Simulation summary

According to r2SCAN on r2SCAN+rVV10 geometries, a free-standing slab model of the anatase (I41/amd) TiO2 (101) surface containing 3 cation layers (adsorbate-free) (remark: not checked against measurements; these methods wrongly put other TiO2 phases below rutile) has a ΔE vs. bulk rutile (P42/mnm) of 218.0 meV per cation and a total energy of the uncleaved crystal relative to that of bulk rutile (space group P42/mnm) of -42.5 meV per cation.